{"compound": "Σ93 (825)[11-2] symmetric tilt grain boundary in fcc Cu", "method": "r²SCAN", "remark": "this method missed its lab check", "grain boundary energy [J/m²]": 0.903, "excess volume divided by interface area, δV [angstrom]": 0.25}